Simulation summary

When SnZnCa (space group P63/mmc) (relaxed using the r2SCAN functional) is calculated with DFT-PBEsol, the ρλ along the a axis at constant λ is 57.6 ×10⁻¹⁶ Ω m², the resistivity–mean free path product for transport along c, constant-λ approximation is 188 ×10⁻¹⁶ Ω m² and the resistivity × mean free path (constant MFP, based on direction-averaged conductivity) is 74.9 ×10⁻¹⁶ Ω m².
We ran rev-vdW-DF2 on a parallel bilayer of SnSe2 in AbC CaB stacking (site order: bottom to top, uppercase = anion) (remark: not checked against measurements; sensitive to the choice of valence shells) and found that its stacking energy relative to AbC AbC is 101.40 meV per unit cell and its spacing of the atomic planes bounding the van der Waals gap is 3.740 Å.
When the gas-phase reaction HfEt → Hf + Et is calculated with PBE0-D3(BJ), the Hf-L bond length in the reactant (L = leaving ligand, bound through C) is 2.129 Å, the total Wiberg-Mayer bond order to the leaving ligand is 1.00, the relaxed bond stiffness (inverse compliance) of the bond being cleaved is 176 N/m, the Q_Bader(L), L = leaving ligand, reactant geometry is -0.52 e and the De (frozen fragment geometries) is 292 kJ mol⁻¹.
When Ta_3/O-TiN(111) (full O layer on the next N sites) (minimum-energy piled-up or vertical arrangement) is calculated with r²SCAN+rVV10 (remark: an idealized termination), the minimum intra-cluster Ta-Ta bond length is 2.57 Å, the shortest interatomic distance to O in the surface is 1.97 Å, the Bader charge transfer from the cluster to the support (positive when the cluster loses electrons) is 2.57 e, the Hirshfeld net spin population N↑ − N↓ of the cluster is 1.6 μB and the cluster–support adhesion energy, E_adh (gas-phase cluster fixed in the adsorbed geometry as reference, positive for binding) is 7.51 eV.
We ran BEEF-vdW on rescaled rev-vdW-DF2 geometries on a single P impurity on a subsurface Ni site 2.0 Å deep in ferromagnetic Ni(111) (remark: the same calculation in rev-vdW-DF2 missed its lab check on pure metals) and found that its energy to replace one nickel atom with phosphorus, referred to gaseous PH3 less 3/2 H2 and to ferromagnetic solid nickel is -0.99 eV and its E_seg (vs. equivalent site 4.0 Å deep, negative when this site is preferred) is 0.02 eV.
When the band of the antisymmetric Hf-O stretch of O bonded to two Hf (mixed with the motion of the slab's own bonds; one mode per cell) at the reacting site after the step Hf-O-H* + HfCl4 → Hf-O-HfCl3* + HCl (earlier: HfCl4 binds at O-H and loses Cl as HCl, then H2O replaces the grafted group's Cl with OH, releasing HCl (three times)) on α-cristobalite SiO2(101) slab bearing 4.9 single silanols (≡Si-OH) per square nanometer of surface (cell area 1.6 nm²) is calculated with rev-vdW-DF2 (remark: not checked against measurements; the product may have lower forms; less sure, as it couples to atoms that were held), the out-of-plane IR intensity per cell is 2.0 km/mol.
We ran DFT-PBEsol on C-doped polar orthorhombic ZrO2 (Pca2₁) with C on 6.25% of cation sites (fully relaxed Zr30C2O64 supercell, one special quasi-random structure) (remark: not checked against measurements) and found that its a-axis lattice constant is 5.251 Å, its lattice constant b is 5.063 Å and its c is 5.071 Å.
When a free pair of neutral potassium and molybdenum atoms (lowest electronic state found, positive when Mo carries the partial positive charge) is calculated with scalar-relativistic r²SCAN, the dipole moment with the atoms 0.25 Å apart is 1.48 D, the dipole moment with the atoms 0.3 Å apart is 0.34 D, the dipole moment with the atoms 0.35 Å apart is 0.39 D, the dipole moment with the atoms 0.4 Å apart is -2.63 D, the dipole moment with the atoms 0.45 Å apart is -3.06 D and the dipole moment with the atoms 0.5 Å apart is 0.80 D.
When outward diffusion of C at the Co/Si-terminated CoSi2(110) surface (1.2 C atoms/nm², from its most stable site up to 2.15 Å deep to that on the surface) is calculated with r²SCAN+rVV10 + harmonic transition-state theory on rescaled rev-vdW-DF2 geometries and vibrations (remark: not checked against measurements; a lower route may have been missed), the lg(k/s⁻¹) at 200 °C is 10.4, the lg(k/s⁻¹) at 300 °C is 10.8 and the lg(k/s⁻¹) at 400 °C is 11.2.
We ran r²SCAN-D4/SMD//B3LYP-D4 with 12 explicit outer waters on [YCl(H2O)7]2+ = [YCl(OH)(H2O)6]+ + H+ (aqueous) (remark: the same calculation in ωB97M-V/SMD missed its lab check; the method's mean absolute error on like measurements is 2.6 log units; a species may have a lower form) and found that its pKa value at 25 °C is 6.4.
We ran rev-vdW-DF2//r²SCAN+rVV10 on the etch step (*Cl)(*O)2ZnCl → the surface without it + ZnCl2(g) (ZnCl2 leaving; once the site has reacted with 2 HCl) on clean amorphous InGaZnO4 surface (1.16 nm² surface cell) (remark: not checked against measurements; one patch of a glass that a learned potential made; the products lie above the transition state; the saddle covers only part of the step) and found that its E_act is 0.06 eV.
When the reaction [C5H7O2]* + Mo(cht)(CO)3 → [C5H7O2]Mo(cht)(CO)2* + CO (Mo(cht)(CO)3 = tricarbonyl(cycloheptatriene)molybdenum) at a full inhibitor layer of acetylacetone (enol) (bound by Hacac + OH* → C5H7O2* + H2O; 3.6 per nm²) on OH-terminated amorphous Al2O3 (7.2 OH nm⁻²) (at a gas pressure of 10 Pa, in a 1.11 nm² simulation cell) is calculated with transition-state theory on HSE06-D3(BJ)//r²SCAN+rVV10 (remark: not checked against measurements; an unconfirmed saddle; one patch of a glass that a learned potential made; the separated products may be too high; the slab has a lower form; with estimated vibrations), the common logarithm of the net per-site reaction rate in s⁻¹ at 150 °C, competition from other reactions ignored is -16.9, the common logarithm of the net per-site reaction rate in s⁻¹ at 250 °C, competition from other reactions ignored is -13.6 and the common logarithm of the net per-site reaction rate in s⁻¹ at 350 °C, competition from other reactions ignored is -11.5.